{"formula": "Na₂Ba₂UO₂S₄", "sg": "P1̄", "case": "holmium-for-sodium substitution", "xc": "r2SCAN with HSE06 band edges", "remark": "further charges may be stable", "number of unpaired electrons outside 4f shells in charge state +2": 0.00, "number of unpaired electrons outside 4f shells in charge state +1": 1}
{"formula": "M'-yttrium tantalate", "case": "Y_Ta defect, at the chemical potential limit most favorable to the defect", "xc": "r2SCAN with HSE06 band edges", "remark": "further charges may be stable", "formation energy at the VBM for charge state 0 [eV]": 3.84, "formation energy at the VBM for charge state -1 [eV]": 4.50, "formation energy at the VBM for charge state -2 [eV]": 6.18}